DFT results

At the PBEsol ΔSCF on r2SCAN+rVV10 geometries level, an N atom (bonded to O and N, and to Si and Ti of the surface) of intact adsorbed N2O on bare C54-TiSi2(001) (coverage 0.64 per nm²) (remark: its lab check passed, but had no case like this; the thin slab distorts; the surface is metastable, as it has a lower form; at best metastable, as a reacted form is lower) shows a N 1s binding energy (referenced to the Fermi level, calibrated to one measured line) of 400.17 eV.
According to r²SCAN, 4H-SiC (P63mc) doped with 7.6×10²⁰ cm⁻³ B (1.56% of the Si sublattice) (periodic array of neutral dopants, site beside 4 C (hexagonal), at the undoped r2SCAN lattice, site symmetry 3m) (remark: not checked against measurements; another form is close in energy, and other methods may prefer it) has a (c − c₀)/c₀ expected on cell optimisation of -0.123 %, a fractional change in lattice spacing normal to c if the supercell were relaxed of -0.175 %, a relative change in lattice parameter per unit dopant concentration of -2.09 Å3 and a theoretical bandgap shift caused solely by the dopants' lattice strain of -0.003 eV.
According to ωB97M-V/SMD//B3LYP-D4 with no outer waters, aqueous [Ni(C2H3O2)2(H2O)3] (distorted octahedral, triplet, ligand bound by 3 carboxyl O; ligand, in any protonation state: acetate) has a HOMO energy level (E_HOMO) of -9.794 eV, an energy of the lowest unoccupied molecular orbital (which may be diffuse) of 0.642 eV, a ΔG_solv (implicit solvent) of -150.5 kJ mol⁻¹ and a dipole moment of 10.25 D.
According to LAK on r2SCAN geometries, a Ga atom (bonded to 4 O; 3.43 Å from the defect) at an O vacancy (charge 0; the missing O was bonded to 2 In and 1 Zn; nearest metals In at 2.0 Å, Zn at 2.1 Å, In at 2.6 Å, In at 2.7 Å and Ga at 3.4 Å) in amorphous In-Ga-Zn oxide (In:Ga:Zn = 3:1:1) (remark: such values missed their lab check; a learned potential made the glass; it may ionize in a larger cell) has a ⁷¹Ga quadrupolar coupling constant C_Q of 24.8 MHz.
According to HSE06 on r2SCAN geometries, an O atom (bonded to 2 In and 2 Zn at 1.99 to 2.30 Å) in a-InZnO (In:Zn = 1:3) (quenched sample no. 4, free of defects) (remark: such values missed their lab check; a learned potential made the glass) has a ¹⁷O C_Q of 1.93 MHz.
According to RPBE on rescaled r2SCAN geometries, a self-supporting film (orientation (100), thickness 0.68 nm) of Mo3Al (Pm-3n) (5 atomic layers thick, with two Al/Mo-terminated surfaces) (remark: functionals differ widely on its moments) has a largest local magnetic moment on any atom of 0.00 Bohr magnetons.
According to HSE06 on r2SCAN+rVV10 geometries, a substrate-free HfO2 film with a thickness of 6 cation layers, cut parallel to the (010) plane of the polar Pca21 crystal (polarization along c, chlorine substituted for oxygen 2:1 on both surfaces, 1 O replaced per surface per 26 Å² cell) (remark: not checked against measurements; the k-mesh can miss a band edge) has an electron affinity from the bulk CBM, averaged over both surfaces of 3.51 eV.
According to r2SCAN+rVV10, NEt3 adsorbed on amorphous SiO2 with 4.1 Si-CH3 per nm² (intact molecule, surface coverage 0.69 nm^-2) (remark: one small patch, and a learned potential made the glass) has a surface preparation energy (distortion to the adsorption geometry) of 0.07 eV, a ΔE_def of the adsorbate of 0.04 eV, an interaction energy of the strained adsorbate and surface in the distortion/interaction analysis of -0.77 eV and an adsorption energy contribution from nonlocal vdW correlation of -0.57 eV.
According to HSE06-D3(BJ)//r2SCAN+rVV10, the reaction GeH2* → GeH* + H* (decomposition of an adsorbed fragment; the group's H moves to a surface Si atom that is bonded to its site) bridging neighbouring atoms of two dimers in one row (Si and Si) on otherwise clean silicon (001)-(2×1) surface (slab model with a 2.36 nm² lateral cell) (remark: not checked against measurements) has a reaction energy to the product at the most stable site found of -0.71 eV.
According to harmonic transition-state theory on RPBE//rev-vdW-DF2, *N(CH3)3 → *CH3N(CH2)CH3 + *H on the Al/Sc-terminated Al3Sc(111) facet has a log10 k_f(200 °C) in s⁻¹ of -0.2, a log10 k_f(300 °C) in s⁻¹ of 2.1, a log10 k_f(400 °C) in s⁻¹ of 3.7, a base-10 logarithm of the per-site reverse rate constant in s⁻¹ at 300 °C and unit coverages of 3.3 and a log10 of the reactive sticking coefficient at 300 °C of -13.2.
At the r2SCAN+rVV10 level, antipolar orthorhombic (Pbca) Hf0.5Zr0.5O2 doped with 6.25 cat.% Al, charge-compensated by oxygen vacancies on 1.56% of the O sites (epitaxial constraint: polar phase (111), biaxial strain -2%, orientation of lowest energy for this phase, 1 SQS, Hf15Zr15Al2O63) shows an effective number of nearest neighbors of Al of 5.5, a mean bond length around Al of 1.949 Å, an effective number of nearest neighbors of Hf of 6.8, a mean bond length around Hf of 2.118 Å, an effective number of nearest neighbors of Zr of 6.7 and a mean bond length around Zr of 2.127 Å.
According to r2SCAN-D4//ωB97X-D3(BJ), the gas-phase dissociative electron attachment e⁻ + SnMe(OH) → SnMe + OH⁻ (remark: not checked against measurements) has a 0 K thermochemical threshold energy of 2.27 eV.